## cesium hexafluoroosmate(V) (CsOsF6) (space group R-3m)
rSCAN results
magnetic moment per atom: 0.4 Bohr magnetons per atom

## TaKSe2 (space group P6_3/mmc)
LDA results
hole effective mass (harmonic mean over directions): 0.498 m_0
isotropic shear modulus μ (Hill approximation): 46.90 GPa
polycrystalline Young's modulus (Hill): 115.8 GPa
second-order elastic constant C11: 134.5 GPa
second-order elastic constant C12: 43.07 GPa